[r2SCAN+D3(BJ)] monoclinic Cd4S3Se (Cm) (remark: doubtful: it includes the strain energy of another functional's geometry): E_f = -0.82 eV per atom
[r2SCAN+SOC] tetragonal Hf2Si2SeS (P4mm): E_f = -1.17 eV per atom
[r²SCAN] cubic ZrPdNiSn (F-43m): E_f = -0.59 eV per atom
[r²SCAN] trigonal BeHg5Se4Te2 (P3m1): E_f = -0.22 eV per atom
[LAK] normal spinel magnesium indate (remark: doubtful: it includes the strain energy of another functional's geometry): E_f = -2.26 eV per atom
[PET-OMAD-S (machine-learned potential)] tetragonal BaCaAlAu2 (I-4m2): E_f = -0.57 eV per atom
[MACE-MPA-0 (machine-learned potential)] orthorhombic CaY2O4 (Cmcm): E_f = -3.46 eV per atom
[LDA] YInSiGeO7 (P1) (remark: doubtful: it includes the strain energy of another functional's geometry): E_f = -2.72 eV per atom
[AM05] BaLu2O4 (Fd-3m): E_f = -3.34 eV per atom
[LDA] monoclinic Ba4Sr6PdPt (C2/m) (remark: doubtful: it includes the strain energy of another functional's geometry): E_f = -0.22 eV per atom
[optPBE-vdW] CsCl-type MnRh: E_f = -0.16 eV per atom
[r2SCAN+D3(BJ)] scheelite-type ScVO4 (I41/a): E_f = -3.14 eV per atom
[HSE06] tetragonal Zr6Ti4CuAg (I4/mmm): E_f = 0.03 eV per atom
[SCAN] hexagonal V2CGa (P6_3/mmc) (remark: doubtful: it includes the strain energy of another functional's geometry): E_f = -0.59 eV per atom
[TM] trigonal BaPtBiO6 (P312): E_f = -1.28 eV per atom
[MACE-MPA-0 (machine-learned potential)] Co3NiFe4 (Im-3m): E_f = -0.03 eV per atom